Calculated properties

[DFT (r2SCAN)] GaAs (F-43m), periodically ordered alloy containing 1 Si_Ga per 8 Ga lattice sites, neutral Ga7SiAs8 cell of symmetry F-43m, in tension along [111], other stresses relaxed: d(Ga–As) of the most stretched bond at tensile strain ε = 12.5% = 2.727 Å, d(Ga–As) of the most stretched bond at tensile strain ε = 15% = 2.814 Å, d(Ga–As) of the most stretched bond at tensile strain ε = 17.5% = 2.948 Å, d(Ga–As) of the most stretched bond at tensile strain ε = 18.8% = 3.006 Å, d(Ga–As) of the most stretched bond at tensile strain ε = 20% = 3.329 Å